Computed values

HSE06-D3(BJ)//r2SCAN+rVV10 run on surface-chlorinated monoclinic HfO2(-111) (Cl coverage: 9.2 atoms/nm²), reaction Hf(CH3)2* + Cl* + CH4(g) → Hf(CH3)3* + HCl(g) at a top Hf atom (originally bonded to 4 O and 3 Cl), simulation cell with a 1.31 nm² cross-section parallel to the surface (remark: not checked against measurements; includes the strain of a crowded layer; may include a rearrangement of the surface) finished: reaction energy for uptake of the ligand = 2.39 eV
rev-vdW-DF2//r2SCAN+rVV10 run on α-AlF3 (01-12) surface with one additional AlF3 unit on it, reaction Al(HCOO)2* + F* + HCOOH(g) → Al(HCOO)3* + HF(g) at the added Al atom (originally bonded to 5 F), simulation cell with a 1.92 nm² cross-section parallel to the surface (remark: not checked against measurements; a state may be metastable) finished: reaction energy for uptake of the ligand = 0.38 eV
r2SCAN+rVV10 run on F-terminated α-Al2O3(0001) (15.3 F/nm²), reaction AlH* + F* + SiH4(g) → AlH2* + SiH3F(g) at a top Al atom (originally bonded to 3 O and 3 F), simulation cell with a 1.37 nm² cross-section parallel to the surface (remark: not checked against measurements) finished: reaction energy for uptake of the ligand = 1.05 eV